DFT results

Crystal & Symmetry & System & Theory & Remark & Result \\
\hline
gas-phase reaction Pd(CO)3 → Pd(CO)2 + CO & - & - & PBE0-D3(BJ) & not checked against measurements & BDE at 298 K 77.6 kJ/mol; reaction entropy at 298 K and 1 bar 142 J/(mol K) \\
gas-phase ligand exchange RhCp(CO)2 + AlH3 → RhH(CO)2 + AlH2Cp & - & - & PBE0-D3(BJ)//ωB97X-D3(BJ) & not checked against measurements; the saddle lies below the separated products; part of the path wasn't followed, so the barrier may be higher & singlet TS enthalpy relative to isolated reactants (T = 298 K) -8.7 kJ/mol \\
alpha-Al2O3 & R-3c & P on Al's site, net spin 0 μB at charge +2 and 1 μB at charge +1 & HSE06 & one charge is never the lowest (negative U); from an extrapolated curve; such values missed their lab check & E_rel (q = +1, from the q = +2 geometry) 2.87 eV; mean number of phonons emitted (Huang–Rhys factor) on relaxing in charge state +1 from the charge +2 geometry 59 \\
an isolated pair of neutral Li and W atoms & - & lowest electronic state found, classical scattering by the repulsive part of the potential, W striking Li at rest, by laboratory energy & scalar-relativistic r²SCAN & not checked against measurements & nuclear stopping cross section per target atom at a projectile energy of 2749 eV 406 eV Å²; nuclear stopping cross section per target atom at a projectile energy of 8247 eV 657 eV Å²; nuclear stopping cross section per target atom at a projectile energy of 27490 eV 994 eV Å²; nuclear stopping cross section per target atom at a projectile energy of 82470 eV 1260 eV Å² \\
bare Cu(111) slab & - & reaction [C5H4N]* + HfI4 → I* + [C5H4N]HfI3* at a full inhibitor layer of pyridine (bound by pyridine → C5H4N* + ½ H2; 4.7 per nm²), simulation cell cross-section 1.48 nm² & r²SCAN+rVV10 & not checked against measurements; a higher saddle may lie on the way; from a constrained structure, not a true saddle & ETS − E(separated reactants) 1.81 eV; surface reaction barrier starting from the adsorbed state 2.42 eV \\
amorphous In-Ga-Zn oxide (In:Ga:Zn = 1:3:6) & - & Ga atom (neighbours O at 1.82, 1.83, 1.91 and 2.21 Å; nearest metal Zn at 3.02 Å; 1.85 Å from the defect) at an O vacancy (charge +1; the missing O was bonded to 1 Ga and 2 Zn; nearest metals Zn at 1.8 Å, Ga at 1.8 Å, Ga at 2.8 Å, Zn at 2.9 Å and Zn at 3.4 Å) & LAK on r²SCAN geometries & not checked against measurements; a learned potential made the glass; it may ionize in a larger cell; the isotropic part lacks core polarization; this form is never the stable one in HSE06 & isotropic hyperfine parameter for ⁶⁹Ga 827 MHz; smallest-magnitude principal value of the ⁶⁹Ga hyperfine tensor 787 MHz; intermediate-magnitude principal component of the gallium-69 hyperfine interaction 789 MHz; principal ⁶⁹Ga hyperfine coupling constant of largest magnitude 903 MHz \\
the gas-phase ligand exchange Co(CH2CHCH2)(CO)3 + AlCl3 → CoCl(CO)3 + Al(CH2CHCH2)Cl2 & - & - & ωB97M-V//ωB97X-D3(BJ) (ωB97X-V for some structures) & not checked against measurements & singlet TS enthalpy at 298 K with respect to the isolated reactants (step 1 of 2) -13.6 kJ/mol \\
germanium & - & pair made of a F interstitial defect and the vacancy, N↑ − N↓ equivalent to 0 μB at q = +1 and 1 μB at q = 0 & HSE06 + one-dimensional multiphonon theory & the carrier changes its orbital on the way; such values missed their lab check badly, and real capture can be far faster & σp (direct multiphonon, 300 K, q = 0) 4.1e-15 cm²; σp (direct multiphonon, 150 K, q = 0) 4.1e-15 cm²; σp (direct multiphonon, 450 K, q = 0) 3.5e-15 cm²; direct multiphonon rate coefficient for hole capture at room temperature into the defect with initial charge q = 0 7.7e-08 cm³/s; Ea(σp) near 300 K, q = 0 before capture -0.01 eV \\
a-InGaZnO4 model prepared by cooling at 270 K/ps & - & O atom (bonded to 1 In and 2 Ga; 3.63 Å from the defect) at an O vacancy (charge +2; the missing O was bonded to 1 In, 1 Ga and 1 Zn; nearest metals Zn at 1.7 Å, In at 2.1 Å, Ga at 2.9 Å, Zn at 3.2 Å and Zn at 3.5 Å) & LAK on r²SCAN geometries & such values missed their lab check; a learned potential made the glass; includes a lasting rearrangement of the glass & ¹⁷O NMR quadrupolar coupling parameter C_Q 4.17 MHz \\
In-Zn-O in the amorphous phase (In:Zn at. ratio 1:1) & - & O vacancy (charge +1; the missing O was bonded to 1 In and 3 Zn; nearest metals In at 1.7 Å, Zn at 2.2 Å, Zn at 2.4 Å, Zn at 2.9 Å and Zn at 3.3 Å) & LAK on r²SCAN geometries & not checked against measurements; a learned potential made the glass; it may ionize in a larger cell; this form is never the stable one in HSE06 & standard deviation of the complete electron paramagnetic resonance line shape from hyperfine coupling to indium, gallium and hydrogen nuclei 374.2 mT; residual In, Ga and H hyperfine-induced ESR width without the dominant nucleus (SD of the full spectrum about its centre) 7.8 mT; participation ratio (PR) of the spin density as a fraction of a roughly 160-atom cell 0.051 \\
single gas-phase pair of neutral H and V atoms & - & lowest-energy electronic solution found, interaction potential in units of the bare nucleus–nucleus Coulomb energy & scalar-relativistic r²SCAN & not checked against measurements; r2SCAN's free V atom has a configuration that isn't the lowest in CCSD(T) & screening function at an interatomic distance of 0.35 Å 0.190; screening function at an interatomic distance of 0.4 Å 0.153; screening function at an interatomic distance of 0.45 Å 0.124; screening function at an interatomic distance of 0.5 Å 0.101; screening function at an interatomic distance of 0.6 Å 0.0677; screening function at an interatomic distance of 0.7 Å 0.0463 \\
Ga2O3 in the amorphous state & - & O atom (neighbours Ga at 1.83 Å (which has 4 O), Ga at 1.87 Å (4 O), Ga at 2.02 Å (6 O); 2.6 Å from the defect) at interstitial H (charge 0; as unbonded H; nearest metals Ga at 2.6 Å, Ga at 2.9 Å, Ga at 2.9 Å, Ga at 2.9 Å and Ga at 3.0 Å) & HSE06 on r²SCAN geometries & a learned potential made the glass; the structure isn't a minimum in HSE06; this form is never the stable one in HSE06 & s-orbital spin population in the atom's PAW sphere 0.002 electrons; spin-up minus spin-down p occupancy of the atom's PAW sphere 0.027 electrons \\
dehydrated a-SiO2 surface carrying free OH groups (1.4 per nm²) alongside strained, exposed Si atoms & - & C atom (in C5H9O2; bonded to 2 O and C) of reacted tBuCOOH (split into C5H9O2 (on Si) and H (on O)), adsorbed at a surface density of 0.69 × 10¹⁴ per cm² & HSE06 ΔSCF on r²SCAN+rVV10 geometries & not checked against measurements; one small patch, and a learned potential made the glass; the surface is metastable, as it has a lower form; other products may be lower; less sure, as electrons probably drifted into a level that the hole pulls down & core-level C 1s binding-energy shift (relative to C bonded to 2 O and C in gaseous tBuCOOH) 0.20 eV \\
CH3OH adsorbed on Mo(110) precovered with 10.7 F per nm² & - & 1.12 nm² cell & r²SCAN+rVV10//rev-vdW-DF2 & the same calculation in rev-vdW-DF2 missed its lab check on clean surfaces; the layer rearranges into a lower form than its reference & surface binding energy of the adsorbate, Eb (negative if bound) -1.30 eV; change in E_ads with respect to the pristine surface (positive = less strongly bound) -0.34 eV \\
clean C54-TiSi2(001) & - & reaction Hf(NMe2)4 → C8H23HfN4* + H* (by C-H scission; Hf(NMe2)4 = tetrakis(dimethylamido)hafnium) at a full inhibitor layer of 3-hexyne (bound by hexyne → C6H9* + H*; 2.6 per nm²), less one molecule per cell,, 1.57 nm² surface unit cell, gas-phase pressure of 10 Pa & transition-state theory on rev-vdW-DF2//r²SCAN+rVV10 & not checked against measurements; from a constrained structure, not a true saddle; the slab has a lower form; with estimated vibrations & Arrhenius activation energy of the reaction from the adsorbed state at 250 °C 1.19 eV; log10[k(250 °C)/s⁻¹] for the adsorbed precursor state reacting 1.6; log10 of the backward rate constant (s⁻¹) at 250 °C 1.6; log10 of the probability of reaction per gas-surface collision at 250 °C -7.3 \\
Si0.5Ge0.5(100) (2×1) reconstruction with one Cl on each atom of the dimers & - & etch step (*Si)SiCl3 + *Ge-Cl → *Si-*Ge + SiCl4(g) (SiCl4 leaving, with a neighbour's Cl; once the site has reacted with 2 Cl2), 1.22 nm^2 surface supercell & rev-vdW-DF2//r²SCAN+rVV10 & r2SCAN+rVV10 missed its lab check on barriers; includes the strain of a crowded layer; one random arrangement of the alloy & Ea 0.41 eV \\
Si(100)-(2×1):H with one H per dimer atom & - & inhibitor layer of acetylacetone (enol) (bound by Hacac + H* → C5H7O2* + H2), 1.18 nm² slab cell, inhibitor loading 0.8 molecules/nm² & r²SCAN+rVV10 & this layer may not form & slab highest occupied molecular orbital (HOMO) energy, E − E_vac -4.08 eV; LUMO energy of the slab relative to the vacuum level -2.48 eV \\
a free-standing (101) film of 8 cation layers cut from polar orthorhombic (Pca21) HfO2 & - & polar axis c, with 1 × (O replaced by 2 F) on each face per 36 Å² cell & r²SCAN+rVV10 & not checked against measurements; it may have no barrier to the lower form; only metastable & mid-film polar off-centering as a proportion of bulk, measured along the bulk off-centering direction 51 %; magnitude of the cation off-centring relative to the anions, parallel to the surface, at the centre of the film 0.151 angstrom; cation off-centring towards the positive face, measured relative to the anions at the film centre 0.062 angstrom \\
amorphous Ta2O5 with 4.7 OH per nm² & - & reaction O-H* + MoO2Cl2 → O-MoOCl2(OH)*, 1.27 nm² cell & r²SCAN+rVV10 & one patch of a glass that a learned potential made; other bonds change too; the slab has a lower form & H–O separation at the saddle point for the bond that forms 1.13 angstrom; Mo–O separation at the saddle point for the bond that forms 1.84 angstrom; dTS(O–H) of the bond cleaved in the reaction 1.26 angstrom; lower bound on the imaginary frequency of the transition state 342 cm-1 \\
H-elimination step cyclo[C(CHC)CHCHCHCHCH]* → cyclo[C(CHC)CHCCHCHCH]* + H* on an Ru(10-11) slab & - & - & harmonic transition-state theory on rev-vdW-DF2 & this method missed its lab check on barriers & log10 of the rate constant of the forward reaction in s⁻¹ at 200 °C 6.1; log10 of the rate constant of the forward reaction in s⁻¹ at 300 °C 7.4; log10 of the rate constant of the forward reaction in s⁻¹ at 400 °C 8.2; log10 of the reverse rate constant in s⁻¹ at 300 °C, per site at unit coverages 7.9 \\
layered hexagonal (held flat) AlN with Ca on 16.7% of the cation sites and V on 8.33% of the cation sites & - & stress-free, one quasi-random Al36Ca8V4N48 cell & LDA & the same calculation in HSE06 missed its lab check & calculated band gap (counting any defect levels) 0.15 eV \\
gas-phase reaction Al(CH3CH(CH3)O)(CH3)2 + SiH(OSiH3)3 → Al(Si(OSiH3)3)(CH3)2 + CH3CH(CH3)OH & - & second reactant: a molecular model of a hydride; surface modeled: silica & ωB97X-D3(BJ) & - & r(H–O) for the bond formed in the second product 0.96 angstrom; Mayer bond index for the H-O bond formed in the second product 0.98 \\
FSG dielectric (SiOF) with [F] = 7 at.% (Si36F8O68) & - & one HF molecule & rev-vdW-DF2 on r²SCAN+rVV10 geometries & not checked against measurements; the glass is a bond-switching model; in some cells the gas only turns or shifts at the saddle & median permeation activation energy EP (5 cells, maximum along the most favorable pathway through the glass, measured from the free gas) -0.01 eV; median Ea for diffusion (highest transition state on the easiest route through the glass vs. the most stable site, n = 5 cells) 0.36 eV \\
a single Rh adatom at an A step (with a square microfacet), with Ta in every second site of its edge, of Rh(111) & - & - & transition-state theory on RPBE with PBEsol's prefactor & the same calculation in r2SCAN+rVV10 missed its lab check on barriers; the added element's arrangement is assumed & hop frequency per pathway for crossing the descending step at 25 °C 13000 s⁻¹; hop frequency per pathway for crossing the descending step at 100 °C 600000 s⁻¹; hop frequency per pathway for crossing the descending step at 250 °C 4.7e+07 s⁻¹; hop frequency per pathway for crossing the descending step at 400 °C 5.3e+08 s⁻¹ \\